Computed values

crystal	symmetry	theory	result
Pb2SnCl6	P-62m	r2SCAN+rVV10	formation energy -1.4 eV per atom
NbS	P-6m2	isotropic Eliashberg theory in PBEsol	isotropic Eliashberg T_c 15.6 K